Simulation summary

[BEEF-vdW on rescaled rev-vdW-DF2 geometries] one boron atom incorporated substitutionally on the titanium sublattice 1.0 Å beneath the C49-TiSi2(021) surface terminated by silicon, axes a < c < b, B relaxes off the site (remark: the same calculation in rev-vdW-DF2 missed its lab check on pure metals; the real surface would probably be partly covered by its own adatoms; a host atom moved far off its site; metastable, as a structure with a displaced host atom lies lower): substitutional impurity formation energy (μ_B set by gaseous BH3 minus 3/2 H2, μ_Ti by bulk solid Ti) = 2.22 eV
[BEEF-vdW on rescaled rev-vdW-DF2 geometries] Si in place of one Pd atom in the top plane of the Pd(111) surface (remark: the same calculation in rev-vdW-DF2 missed its lab check on pure metals): reaction energy ΔE for host + Si(s) → Si-substituted host + Pd(s) = -1.96 eV, ΔE_seg (this site minus the equivalent site at 4.5 Å depth) = -0.19 eV